First-principles data

ZrSnO4 (No. 13) was studied in r2SCAN+rVV10, where its effective mass of electrons equals 0.89 m0.
WRh2Zn (No. 123) was studied in r2SCAN meta-GGA, where its theoretical density equals 13.50 g cm⁻³, its decomposition energy ΔEd (compound minus competing phases) equals 4 meV/atom, its cohesive energy (E_coh) equals 5.43 eV/atom and its D(EF) equals 0.49 per eV per atom.
Lu12TaSb3O28 (201) (No. 12) was studied in r2SCAN meta-GGA, where its surface energy equals 1.20 J m⁻².
Within r2SCAN meta-GGA, IrZn3 (No. 221) is found to have a theoretical density of 11.86 g cm⁻³, a decomposition energy ΔEd (compound minus competing phases) of 47 meV/atom, a cohesive energy (E_coh) of 3.11 eV/atom and a D(EF) of 0.38 per eV per atom.
Within r2SCAN+rVV10, TaCuGe2 (No. 129) is found to have a magnetic moment of 0.00 μB/atom.
HoScRh8B8 (No. 115) was studied in r2SCAN meta-GGA, where its E_form equals -0.62 eV/atom.
ZrTi2Co3 (111) (No. 123) was studied in r2SCAN meta-GGA, where its surface energy equals 2.30 J m⁻².
Mg6Se5S (No. 12) was studied in DD-RSH-CAM with spin-orbit coupling, where its calculated difference between the lowest direct and fundamental band gaps (E_dir − Eg) in DD-RSH-CAM equals 0.23 eV.